Computed values

[HSE12] Co2Ni7 (#162), (11-20) surface, 4.2 Å thin film: calculated energy gap = 0.00 eV
[DFT (PBEsol)] MnFe2Ni3 (C2/m), (100) surface, 3.7 Å film: magnetic moment = 1.74 μB per atom
[WC] Cu2NiSnO4 (#10), Co dopant on a Cu site (site 2 of 2), 12.5% Co doping: net magnetic moment of the simulation cell (spin only) = 10 μ_B, maximum local spin moment = 2.009 μ_B
[r2SCAN meta-GGA] Sn3Te4 (#166): D(E) averaged from about 0.4 eV below to about 0.4 eV above EF = 0.463 states/eV per atom
[r2SCAN+SOC] Zr4NbAu3 (#123), Sc dopant on a Nb site, 1-in-4 replacement: D(E) averaged from about 0.4 eV below to about 0.4 eV above EF = 1.118 states/eV per atom
[DFT (PBEsol)] YbCu2 (#194), neutral Cu-site vacancy (site 1 of 2), 36-atom host supercell, Yb-rich regime: defect formation enthalpy ΔHf = 1.02 eV
[DFT-LDA] orthorhombic perovskite scandium aluminate, Rh dopant on a Sc site, 1-in-8 replacement (remark: doubtful: it includes the strain energy of another functional's geometry): ΔE_sub = 8.65 eV
[TASK] CaCr2Se4 (P2/m), S substituting for Se (4-fold site), 1 in 16: calculated maximum bandgap in the neighbourhood of the Fermi energy = 0.538 eV, calculated HOMO-LUMO gap = 0.538 eV
[DFT (PBEsol)] AgZn2GaO4 (I-42m): wavenumber of the lowest-lying optical phonon at the Brillouin zone centre (negative if imaginary) = 56.14 cm⁻¹
[DFT (PBEsol)] Y2InSn2 (#127), (100) surface, 11.6 Å thin film: work function Φ = 3.42 eV
[HSE06 hybrid DFT] Be8S7O (#44): atomic volume = 13.8 Å³/atom
[r2SCAN meta-GGA] ScNi4As2 (P42/mnm), neutral Ni vacancy, 28-atom cell: average nearest-neighbor outward relaxation at the defect site = -0.031 Å, largest atomic shift in the host crystal = 0.120 Å